First-principles data

When TiVGeN [P-3m1] is calculated with r2SCAN meta-GGA, the (ρλ)_max (worst transport axis) is 22.7 ×10⁻¹⁶ Ω m².
We ran r2SCAN+rVV10 on Sr2CaSnS4 [P2/m] and found that its me* (DOS) is 0.66 mₑ, its conduction-band effective DOS at room temperature is 1.3e+19 cm⁻³, its splitting between the lowest and second-lowest conduction bands is 0.01 eV, its hole effective mass is 0.71 mₑ, its effective hole mass for density of states calculations is 0.73 mₑ and its effective density of states at the valence band edge at room temperature is 1.6e+19 cm⁻³.